First-principles data

We ran HSE06 on r2SCAN+rVV10 geometries on wz-AlN with Si and compensating vacancies on 6.25% and 2.08% of the cation lattice sites, respectively ((0001) film at -2% biaxial strain, one quasi-random Al44Si3N48 cell, uniform polarization reversal through the layered hexagonal structure) (remark: not checked against measurements) and found that its activation barrier for ferroelectric switching is 553.1 meV per formula unit.

When W(100) with one W atom 4.6 Å below the surface replaced by Al is calculated with rev-vdW-DF2, the height of the aluminum atom over the uppermost atoms of the pristine surface is -4.65 Å, the off-site displacement of Al is 0.01 Å, the shortest d(Al–W) is 2.75 Å, the q_Bader(Al) is 1.37 e and the largest shift in a host atom's position is 0.06 Å.

When carbon [P63/mmc, hexagonal] (graphitic structure, in tension along [2-1-10], other stresses relaxed) is calculated with r2SCAN+rVV10, the gap between the layers (at 22.5% tensile strain) is 3.304 Å, the gap between the layers (at 25% tensile strain) is 3.281 Å, the gap between the layers (at 27.5% tensile strain) is 3.253 Å, the gap between the layers (at 30% tensile strain) is 3.228 Å, the gap between the layers (at 32.5% tensile strain) is 3.204 Å and the gap between the layers (at 35% tensile strain) is 3.193 Å.

We ran optB88-vdW//rev-vdW-DF2 on AlH(CH3)2_ad → AlH(CH3)_ad + CH3_ad on I-precovered Al3Ta(110) (Al-term., 5.7 I_ad/nm²) (1.4 nm² cell) (remark: the same calculation in rev-vdW-DF2 missed its lab check on clean surfaces' barriers; the layer rearranges into a higher form than its reference, and a lower one may exist; an adsorbed state may be short-lived; only an estimate, as no saddle converged; further bonds break past the saddle) and found that its reverse activation barrier from the separately adsorbed products is 0.07 eV.

When the reaction B-O + H2S → B-SH + H-O of one molecule with one B-O bond in borophosphosilicate glass (BPSG) with 3 B and 2 P atoms per 14 Si atoms (Si28B6P4O75 cell) (at one 1.37 Å bond picked for a low transition state, with the attacked B bonded to 3 O, and the leaving O to 1 B and 1 Si at an angle of 118° to the bond) is calculated with r2SCAN+rVV10 (remark: not checked against measurements; the glass is a bond-switching model), the E(pre-reaction complex) − E(empty glass) − E(free molecule) is -0.50 eV.

We ran DFT-HSE06 on Mg on Sn's site in Zn2SnO4 [P4122] (remark: the carriers may be the host's own; a charge may not be stable; the host's gap may be too narrow) and found that its (+/0) donor level above the valence band is 1.08 eV and its (+/0) donor level below the conduction band is 2.23 eV.

We ran r2SCAN+rVV10 on rescaled r2SCAN geometries on the F–vacancy complex in zirconium [P63/mmc, hexagonal] (vacancies in equilibrium, under 1 bar of F2, if no compound forms) (remark: not checked against measurements; beyond the dilute limit, so only a formal value) and found that its log₁₀ solubility of F (F/host atomic ratio) at 100 °C is 30.2, its log₁₀ solubility of F (F/host atomic ratio) at 400 °C is 15.3 and its log₁₀ solubility of F (F/host atomic ratio) at 800 °C is 8.4.

We ran LAK on r2SCAN+rVV10 geometries on 2H-WS2 (P63/mmc) with Os on 4.17% of the W sites (7.7×10²⁰ cm⁻³) (bulk layered crystal, periodic array of neutral dopants, at the undoped r2SCAN+rVV10 lattice, site symmetry mm2, no spin-orbit coupling) (remark: not checked against measurements; one dopant per cell can't show mixed charge states) and found that its ratio of free-carrier concentration in the host bands to dopant concentration is 0.00.